Simulation summary

BaSrZrO4 (No. 113), La-on-Sr substitution by derived from HSE06, and from a hydrogen-like model (on r2SCAN's band mass), and from the study of a defect (r2SCAN, against HSE06's band edges) → formation energy of the ionized donor at the CBM 0.51 eV
Li2PbO2 (C2/c), F on O's site by derived from HSE06, and from the study of a defect (r2SCAN, against HSE06's band edges, with one trapped carrier's self-interaction removed) → formation energy of the ionized donor at the CBM 1.93 eV
LiCu4Cd10Ga5S20 (P2), In on Cd's site by derived from HSE06, and from a hydrogen-like model (on r2SCAN's band mass), and from the study of a defect (r2SCAN, against HSE06's band edges) → formation energy of the ionized donor at the CBM 0.75 eV